Experiment gives AgInS2 (chalcopyrite, I-42d) a refractive index of 2.5. With r2SCAN shifted to the HSE06 gap, we obtain for silver indium disulfide (R3m, No. 160) a refractive index at long wavelengths of 2.66, an electronic permittivity of 7.05, a refractive index at 589 nm of 2.95, a birefringence at long wavelengths of 0.106, a birefringence at 589 nm of 0.196 and an onset of direct absorption at 1 per μm of 1.82 eV.

With r2SCAN+U shifted to the HSE06 gap, we obtain for Mo2(PO4)3 (P1, No. 1) a refractive index at long wavelengths of 1.98, an electronic permittivity of 3.93, a refractive index at 589 nm of 2.02, a birefringence at long wavelengths of 0.122, a birefringence at 589 nm of 0.201 and an onset of direct absorption at 1 per μm of 1.34 eV.

Calculations on KAu2AsS4 (I222, No. 23) with r2SCAN+rVV10 shifted to the HSE06 gap yield a refractive index at long wavelengths of 2.48, an electronic permittivity of 6.17, a refractive index at 589 nm of 2.75, a birefringence at long wavelengths of 0.232, a birefringence at 589 nm of 0.246 and an onset of direct absorption at 1 per μm of 2.36 eV.

With r2SCAN+rVV10 shifted to the HSE06 gap, we obtain for HgInAlSe4 (I-4, No. 82) a refractive index at long wavelengths of 2.62, an electronic permittivity of 6.86, a refractive index at 589 nm of 2.95, a birefringence at long wavelengths of 0.003, a birefringence at 589 nm of 0.010 and an onset of direct absorption at 1 per μm of 1.89 eV.

With r2SCAN shifted to the HSE06 gap, we obtain for BaV8O21 (P-1, No. 2) a refractive index at long wavelengths of 2.24, an electronic permittivity of 5.03, a refractive index at 589 nm of 2.37, a birefringence at long wavelengths of 0.107, a birefringence at 589 nm of 0.160 and an onset of direct absorption at 1 per μm of 2.95 eV.

Calculations on Sr2BrClF2 (P4mm, No. 99) with r2SCAN shifted to the HSE06 gap yield a refractive index at long wavelengths of 1.71, an electronic permittivity of 2.92, a refractive index at 589 nm of 1.73, a birefringence at long wavelengths of 0.022, a birefringence at 589 nm of 0.023 and a Abbe number of 52.

With r2SCAN+rVV10 shifted to the HSE06 gap, we obtain for Al2BiAs (I-42d, No. 122) a refractive index at long wavelengths of 3.30, an electronic permittivity of 10.9, a refractive index at 589 nm of 3.97, a birefringence at long wavelengths of 0.007, a birefringence at 589 nm of 0.011 and an onset of direct absorption at 1 per μm of 1.56 eV.

Calculations on K3LiPu2O9 (P-3m1) with r2SCAN shifted to the HSE06 gap yield a refractive index at long wavelengths of 2.24, an electronic permittivity of 5.00, a refractive index at 589 nm of 2.42, a birefringence at long wavelengths of 0.035, a birefringence at 589 nm of 0.059 and an onset of direct absorption at 1 per μm of 2.73 eV.